Simulation summary

r²SCAN ΔSCF on r²SCAN+rVV10 geometries run on (0001) surface of β-Si3N4 with NH2 and NH coverages of 6.0 and 6.0 nm⁻² (remark: its lab check passed, but had no case like this) finished: core-level Si 2p3/2 binding energy (interior line, about 4 Å deep, from the vacuum level, calibrated to one measured line) = 104.67 eV, core-level N 1s binding energy (interior line, about 4 Å deep, from the vacuum level, calibrated to one measured line) = 400.42 eV
r2SCAN run on vacancy-compensated In-doped Pca2₁ ZrO2, In on 6.25% of cation sites and vacancies on 1.56% of O sites, zero pressure, single Zr30In2O63 SQS realization, uniform (no nucleation or domain walls) switching via Pbcm with through-plane O displacement past the cations (remark: the same calculation in r2SCAN+rVV10 missed its lab check; real films switch at far lower fields) finished: intrinsic coercive field from the path's steepest slope (forward) = 17.2 MV/cm, intrinsic coercive field from the path's steepest slope (backward) = 15.2 MV/cm
B2GP-PLYP-D3(BJ)//ωB97X-D3(BJ) run on gas-phase dissociative ionization e⁻ + GaMe2(NMe2) → GaMe2 + NMe2⁺ + 2 e⁻ (remark: not checked against measurements; a ground state's spin is unsure; the ion is taken intact, though it has a lower isomer) finished: thermochemical threshold energy at 0 K = 12.29 eV
LAK on r²SCAN geometries run on amorphous indium-zinc oxide (1:1 In:Zn), O atom (bonded to 1 In and 3 Zn; 3.67 Å from the defect) at interstitial H (charge -1; as a hydroxyl; nearest metals In at 2.3 Å, In at 2.7 Å, Zn at 2.8 Å, In at 2.8 Å and Zn at 3.0 Å) (remark: such values missed their lab check; a learned potential made the glass; it may ionize in a larger cell; metals trap two of the electrons, and in HSE06 such forms are almost never as stable as charge +1; includes a lasting rearrangement of the glass) finished: quadrupole coupling C_Q of ¹⁷O = -1.71 MHz
transition-state theory on rev-vdW-DF2//r²SCAN+rVV10 run on amorphous SiO2 with 4.1×10¹⁴ OH/cm², reaction O-H* + Hf(MeCp)2Me2 → O-Hf(MeCp)2Me* + CH4 (Hf(MeCp)2Me2 = dimethylbis(methylcyclopentadienyl)hafnium) at a full inhibitor layer of acetic acid (bound by AcOH + OH* → C2H3O2* + H2O; 3.4 per nm²), 10 Pa gas pressure, 1.45 nm² cell (remark: not checked against measurements; one patch of a glass that a learned potential made; the slab has a lower form; with estimated vibrations) finished: log10 of the rate constant of the reaction from the adsorbed state in s⁻¹ (250 °C) = -2.5
r²SCAN molecular dynamics run on slab of Si0.5Ge0.5(100)-(2×1) with one Cl at each end of every surface dimer, one impact of a neutral 50 eV Ar atom, incident along the normal, aimed at a point 0.1 Å from the middle of the widest gap between the top atoms, on a line that passes 1.85 Å from Ge 1.2 Å below the top and 0.23 Å from Ge 2.5 Å below the top, slab at 0 K, depths below the host's highest atom, negative above it (remark: one trajectory, not a mean) finished: kinetic energy of the projectile (at 26.1 fs) = 48.80 eV, kinetic energy of the projectile (at 30.4 fs) = 46.29 eV, kinetic energy of the projectile (at 41.2 fs) = 6.62 eV, kinetic energy of the projectile (at 88.1 fs) = 4.05 eV, kinetic energy of the projectile (at 156.6 fs) = 3.33 eV, kinetic energy of the projectile (at 201.6 fs) = 3.38 eV
scalar-relativistic Hartree-Fock run on an isolated pair of neutral Y and Cs atoms, lowest electronic state found, relative to the separate atoms (remark: not checked against measurements) finished: interaction energy (0.8 Å apart) = 644.2 eV, interaction energy (0.9 Å apart) = 420.0 eV, interaction energy (1 Å apart) = 286.6 eV, interaction energy (1.1 Å apart) = 200.6 eV, interaction energy (1.2 Å apart) = 142.2 eV, interaction energy (1.3 Å apart) = 101.7 eV
rev-vdW-DF2//r²SCAN+rVV10 run on amorphous Al2O3 with 7.2 F per nm², ligand transfer F* + Si(CH3)4 → CH3* + SiF(CH3)3, which hands CH3 to a top Al atom (originally bonded to 2 O and 2 F), 1.11 nm² cell (remark: not checked against measurements; one patch of a glass that a learned potential made; the surface is metastable, as it has a lower form) finished: adsorption energy before reaction (negative if bound) = -0.40 eV, reaction energy (from the separated reactants to the adsorbed products, before desorption) = -0.08 eV, reaction energy (from the separated reactants to the separated products, in the surface's lowest form found) = 0.20 eV
LAK on r²SCAN geometries run on InGaZnO4 (R3m) with Ta on 25% of the Ga sites (3.1×10²¹ cm⁻³), crystal with Ga and Zn in separate layers, periodic array of neutral dopants, at the undoped r2SCAN lattice, no spin-orbit coupling (remark: not checked against measurements; dopant states pin the Fermi level, so the carrier count is an estimate) finished: shift of the valence band edge on doping (aligned at the host's cores) = -0.198 eV, spectral weight kept by the valence band edge = 93 %, share of the valence band edge on Ta = 0.8 %, spin splitting of the valence band edge (minority minus majority) = 0.017 eV, shift of the conduction band edge on doping (aligned at the host's cores) = 0.021 eV, spectral weight kept by the conduction band edge = 96 %
ωB97X-D3(BJ) run on gaseous AlBr3(PMe3)⁺, doublet, cation of: tribromo(trimethylphosphine)aluminium finished: Hirshfeld charge on the Al atom = 0.39 e, Hirshfeld charge on each Br atom = -0.08 e, Hirshfeld charge on the trimethylphosphine ligand = 0.86 e, Hirshfeld spin population on the Al atom = 0.06, Hirshfeld spin population on each Br atom = 0.10, Hirshfeld spin population on the trimethylphosphine ligand = 0.70
PBEsol ΔSCF on r²SCAN+rVV10 geometries run on bare Ru(0001), C atom (in C14H16Ru; bonded to 3 H and C; one of 2 alike) of reacted Ru(EtCp)2 (split into C14H16Ru (on Ru) and 2 × H (on Ru)), coverage 0.99 per nm² (remark: not checked against measurements; other products may be lower; the hole is probably overscreened in this small cell; a charge-transfer final state, so the main line may lie higher) finished: core-level C 1s binding-energy shift (relative to C bonded to 3 H and C in gaseous Ru(EtCp)2, after adding the adsorbate-free surface's work function) = 0.28 eV
rev-vdW-DF2 run on SiBrCl2 on Si-terminated TaSi2(10-12) (remark: some starts fell apart, so it may be short-lived) finished: shortest bond from adsorbate Si to surface Ta = 2.58 Å, shortest bond from adsorbate Br to surface Ta = 2.96 Å, Cl-Si bond length within the adsorbate = 2.10 Å, Si-Br bond length within the adsorbate = 2.45 Å
ωB97X-D3(BJ) run on gaseous Si(iPr)Cl3, name: trichloro(isopropyl)silane finished: zero-point energy = 2.738 eV
r²SCAN+rVV10 run on bilayer of WSSe (Se-W-S from the bottom) on MoSSe (S-Mo-Se from the bottom) in AbA CaC stacking, site order bottom to top, uppercase = anion, coherently strained layers (remark: not checked against measurements) finished: calculated band gap = 1.40 eV
harmonic transition-state theory on optB88-vdW//rev-vdW-DF2 run on surface reaction NHN_ads → N2_ads + H_ads on single-crystal Mo(111) (remark: the same calculation in rev-vdW-DF2 missed its lab check on barriers) finished: log10 of the forward rate constant in s⁻¹ (200 °C) = 5.8, log10 of the forward rate constant in s⁻¹ (300 °C) = 7.1, log10 of the forward rate constant in s⁻¹ (400 °C) = 8.1, log10 of the backward rate constant in s⁻¹ (300 °C, per site at unit coverages) = 1.0
PBEsol ΔSCF on r²SCAN+rVV10 geometries run on clean amorphous InGaZnO4 surface, Cl atom (bonded to Si; Cl-Si 2.08 Å) of intact adsorbed SiCl4, 0.86 nm⁻² coverage (remark: not checked against measurements; one small patch, and a learned potential made the glass; at best metastable, as a reacted form is lower) finished: core-level Cl 2p3/2 binding-energy shift (relative to Cl bonded to Si in gaseous SiCl4) = -2.02 eV